Benchmark for D019 MgCd3 (P63/mmc)

Shear modulus
- calculated, DFT-r2SCAN: 17 GPa
- calculated, r2SCAN+rVV10: 18.6 GPa
- expt.: 11 GPa (Voigt average from measured stiffnesses)

C11
- calculated, DFT-r2SCAN: 67.8 GPa
- expt.: 59.2 GPa

Formation energy
- calculated, DFT-r2SCAN: -0.058 eV/atom
- calculated, PET-OMat-S (machine-learned potential): -0.07 eV/atom
- calculated, DFT-PBEsol: -0.085 eV/atom
- calculated, MS2: -0.071 eV/atom
- calculated, DFT-PBE: -0.069 eV/atom
- calculated, r2SCAN+rVV10: -0.057 eV/atom
- expt.: -20.8 kJ/mol for Cd3Mg, or -0.0538 eV/atom (formation enthalpy, 298 K)